First-principles data

initially clean Cu(111) with 6.1 Br atoms added per nm², recoil ejection of CuBr from the surface, kick along the outward normal to the group CuBr as a whole with ligands that it shared with its neighbours, which has 9 Cu-Cu and 2 Br-Cu bonds to the surface and whose Cu lies 2.03 Å below the highest atom, 0.66 nm² cell at 0 K / PBEsol on r2SCAN geometries (remark: the same calculation in r2SCAN missed its lab check on differences between elements' cohesive energies) / energy required to fully detach neutral CuBr without re-optimisation of either fragment: 4.97 eV
hydroxylated α-cristobalite SiO2(101) (single silanols, 4.9 OH/nm²), Co atom (in CHCoO2; bonded to 2 O and C, and to 2 O of the surface) of the adsorbed product of the step O-Co(C5H5)* + HCOOH → O-Co(O2CH)* + CpH (earlier: CoCp2 binds at O-H and loses Cp as CpH), coverage 0.61 × 10¹⁴ cm⁻² / r2SCAN+rVV10 (remark: the product may have lower forms) / Co-O bond length (min): 2.05 angstrom / d_max(Co–O): 2.06 angstrom / length of the Co–C bond: 2.37 angstrom / length of the shortest bond from cobalt to surface oxygen: 1.83 angstrom / maximum bond length r_max(Co–O_surf): 2.06 angstrom / height relative to the topmost heavy atom of the surface before adsorption: 0.7 angstrom